DFT results

Within r2SCAN+U, MnFe(PO4)2 in No. 26 is found to have an electron effective mass m* of 2.40 m₀.
UNb3O10 in Fddd was studied in HSE06, where its max. abs. magnetic moment per U atom (within atomic spheres) equals 0.77 Bohr magnetons.
Within r2SCAN+rVV10, CrVS4 in No. 187 is found to have an electron occupation of the 3d subshell per chromium atom of 5.0, an occupied Cr 3d band center relative to the valence band maximum of -2.73 eV, an electron occupation of the 3d subshell per vanadium atom of 3.8, an occupied V 3d band center relative to the valence band maximum of -2.73 eV, an electron occupation of the 3p subshell per sulfur atom of 4.4 and an occupied S 3p band center relative to the valence band maximum of -3.39 eV.
Within r2SCAN, TaRu2Pt in No. 123 is found to have an ε2^inter(3 eV) of 31 and an ε2^inter(5 eV) of 12.
Within r2SCAN+rVV10 shifted to the HSE06 gap, ScHBr2 in P63/mmc is found to have a threshold energy for direct absorption of 1 per micrometer of 3.71 eV, a calculated absorption onset relative to the band gap of 0.18 eV, a threshold energy for direct absorption of 10 per micrometer of 3.84 eV, an absorption coefficient at 589 nm from direct transitions of 0.00 per μm and an ideal solar cell efficiency for a 0.5 μm thick absorber with direct absorption only of 0.5 %.
Within r2SCAN, NbMo in Imma is found to have an electronic density of states at the Fermi level N(EF) of 0.55 per eV per atom.
Within r2SCAN, Heusler YAu2In in No. 225 is found to have an electron occupation of the 4d subshell per yttrium atom of 2.3, a DOS-weighted average of E − EF over occupied Y 4d states of -2.95 eV, an electron occupation of the 5d subshell per gold atom of 9.6, a DOS-weighted average of E − EF over occupied Au 5d states of -4.84 eV, an electron occupation of the 5s subshell per indium atom of 1.3 and a DOS-weighted average of E − EF over occupied In 5s states of -5.92 eV.
KCr3F9 in No. 38 was studied in r2SCAN+U, where its net magnetization equals 0.77 μB per atom.
Ni2Pd3Pt3 in No. 71 was studied in r2SCAN, where its net magnetization equals 0.49 μB per atom.
Ba2FeV2O9 in P21/m was studied in r2SCAN+U shifted to the HSE06 gap, where its refractive index n at 589 nm for polarisation normal to (100) equals 2.18, its refractive index n in the crystallographic c direction at λ = 589 nm equals 2.29 and its index of refraction along b at a wavelength of 589 nm equals 2.49.
CaZnNp2O8 in Cmmm was studied in r2SCAN shifted to the HSE06 gap, where its refractive index at 589 nm for light polarized along a equals 2.27, its index of refraction along b at a wavelength of 589 nm equals 1.98 and its refractive index n in the crystallographic c direction at λ = 589 nm equals 2.35.
Cu2P8Se3I2 in No. 57 was studied in r2SCAN+rVV10, where its hole effective mass along c equals 3.6 m₀, its hole mass along the b-axis equals 8.6 m₀ and its hole eff. mass (a direction) equals 15 m₀.
CsBe2VF8 in No. 148 was studied in r2SCAN+U, where its hole eff. mass (ab plane) equals 24 m₀.
Within r2SCAN+rVV10, LaMgBi2 in P4/mmm is found to have a ΔHf of -0.65 eV per atom.
Pu2HCl8 in No. 2 was studied in r2SCAN+U, where its Pu-projected spin moment magnitude from a calculation with spin-orbit coupling equals 4.16 Bohr magnetons and its total ms (with SOC) equals 8.71 μB per formula unit.
Within r2SCAN, Mn8Co in No. 139 is found to have a logarithmic derivative of the magnetic moment with respect to volume of 0.63 and a bulk modulus −V(∂P/∂V) of 87.6 GPa.
Within r2SCAN, BaGaSi in No. 194 is found to have an unscreened plasma frequency of 3.41 eV, a root-mean-square Fermi velocity of 5.42 ×10⁵ m/s, a ρ·λ of 23.4 ×10⁻¹⁶ Ω m², a lowest plasma frequency ωp of 2.06 eV, a largest principal plasma frequency of 3.92 eV and a ρλ product along the best axis of 17.9 ×10⁻¹⁶ Ω m².
Ga13Sn3 in No. 38 was studied in r2SCAN, where its electron occupation of the 4s subshell per gallium atom equals 1.2, its DOS-weighted average of E − EF over occupied Ga 4s states equals -5.59 eV, its electron occupation of the 4p subshell per gallium atom equals 1.9, its DOS-weighted average of E − EF over occupied Ga 4p states equals -4.11 eV, its electron occupation of the 5s subshell per tin atom equals 1.4 and its DOS-weighted average of E − EF over occupied Sn 5s states equals -6.52 eV.
Within r2SCAN, Y3Ga5TiO14 in No. 150 is found to have a ΔHf of -2.83 eV per atom.
Within r2SCAN+rVV10, C10H12CoN2O6S in No. 15 is found to have a mean atoms-in-molecules (AIM) charge on N of -1.33 e, a mean atoms-in-molecules (AIM) charge on H of 0.28 e, a mean atoms-in-molecules (AIM) charge on Co of 1.43 e, a mean atoms-in-molecules (AIM) charge on C of 0.20 e, a mean atoms-in-molecules (AIM) charge on O of -1.37 e and a mean atoms-in-molecules (AIM) charge on S of 4.06 e.
Within r2SCAN shifted to the HSE06 gap, BaCu(SO4)2 in No. 2 is found to have a threshold energy for direct absorption of 1 per micrometer of 4.16 eV, a calculated absorption onset relative to the band gap of 0.06 eV, a threshold energy for direct absorption of 10 per micrometer of 5.25 eV, an absorption coefficient at 589 nm from direct transitions of 0.00 per μm and an ideal solar cell efficiency for a 0.5 μm thick absorber with direct absorption only of 0.0 %.
Within r2SCAN, Sr2AuGe2Si in No. 69 is found to have a mean atoms-in-molecules (AIM) charge on Sr of 1.41 e, a mean atoms-in-molecules (AIM) charge on Au of -1.16 e, a mean atoms-in-molecules (AIM) charge on Ge of -0.69 e and a mean atoms-in-molecules (AIM) charge on Si of -0.28 e.
Within r2SCAN+rVV10, the 99Ru nuclear gamma resonance (NGR) spectrum of Ba2RuIrSi2 in No. 115 is found to have a Ru Mössbauer isomer shift with respect to ruthenium metal of -0.35 mm/s, a Ru quadrupole interaction eQV_zz of 0.42 mm/s, an electric field gradient Vzz at Ru of 5.36 ×10²¹ V/m² and an asymmetry parameter of the electric field gradient at Ru of 0.00.
Within r2SCAN+rVV10, Cs2Pd3S4 in No. 69 is found to have an electron effective mass m* of 1.30 m₀.